amorphous InGaZnO<sub>4</sub>, In atom (bonded to 4 O; to 5 O without the defect; 2.74 Å from the defect) at an O vacancy (charge 0; the missing O was bonded to 2 In, 1 Ga and 1 Zn; nearest metals In at 1.8 Å, Zn at 1.9 Å, Ga at 2.2 Å, In at 2.7 Å and Zn at 3.2 Å); LAK on r2SCAN geometries (remark: such values missed their lab check, which had only other elements; a learned potential made the glass; the sign means little, as η is near 1); ¹¹⁵In C_Q: 254 MHz